First-principles data

constrained RPA (on r²SCAN's bands without spin) gives chromium(II) orthosilicate (#132) (bands: r2scan) a repulsion U in the frontier d bands by constrained RPA of 5.4 eV, a Hund's coupling J in the frontier d bands by constrained RPA of 0.49 eV, a ratio U/W of the frontier d bands by constrained RPA of 1.36 and a ratio of the cost of moving an electron between two ions to its orbitals' spread by hopping of 2.07.
constrained RPA (on r²SCAN's bands without spin) gives Li2RuNbO6 (#7) (bands: r2scan) a repulsion U in the frontier d bands by constrained RPA of 2.0 eV, a Hund's coupling J in the frontier d bands by constrained RPA of 0.22 eV, a ratio U/W of the frontier d bands by constrained RPA of 0.87 and a ratio of the cost of moving an electron between two ions to its orbitals' spread by hopping of 1.19.
constrained RPA (on PBEsol's bands without spin) predicts that Ca3ZnCoO6 (R-3c) (bands: pbesol) has a repulsion U in the frontier d bands by constrained RPA of 2.5 eV, a Hund's coupling J in the frontier d bands by constrained RPA of 0.31 eV, a ratio U/W of the frontier d bands by constrained RPA of 0.83 and a ratio of the cost of moving an electron between two ions to its orbitals' spread by hopping of 2.54.
constrained RPA (on r²SCAN's bands without spin) predicts that Ca4AgO5 (#12) (bands: r2scan) has a repulsion U in the frontier d bands by constrained RPA of 2.5 eV, a ratio U/W of the frontier d bands by constrained RPA of 7.26 and a ratio of the cost of moving an electron between two ions to its orbitals' spread by hopping of 5.62.